Simulation summary

When Ta3Zr2C3Si2 (R3m) is calculated with PBE (remark: doubtful: it includes the strain energy of another functional's geometry), the heat of formation is -0.61 eV/atom.
When Ca2BaS3 (P-3m1, #164) is calculated with AM05 (remark: doubtful: it includes the strain energy of another functional's geometry), the heat of formation is -2.02 eV/atom.
We ran PBEsol on SnGe2S3 (Immm, #71) and found that its heat of formation is -0.31 eV/atom.
In experiments on In2O3 (Ia-3), the formation enthalpy is -930.9 kJ/mol, or -1.93 eV/atom (298 K). We ran LAK on indium(III) oxide (In2O3) (C2/m, #12) (remark: doubtful: it includes the strain energy of another functional's geometry) and found that its heat of formation is -1.94 eV/atom.